DFT results

[PBEsol] hydroxylated (101) face of α-cristobalite SiO2 with 4.9 OH nm⁻² present as single silanols, band of the skeletal bend at C bonded to three C and Hf (3 modes per cell) at the reacting site after the step O-H* + Hf(MeCp)2Me(OMe) → O-Hf(MeCp)2(OMe)* + CH4, cell area 1.6 nm² (remark: such values missed their lab check in r2SCAN+rVV10; another conformer than in r2SCAN+rVV10; the product may have lower forms): intensity-weighted average harmonic wavenumber = 615 1/cm